4H-SiC, magnesium substituting for silicon (MgSi), 4H polytype, charge +1, C3v symmetry by PBEsol at r²SCAN's lattice => average Mg–C bond length over 4 bonds to the defect Mg 2.115 Å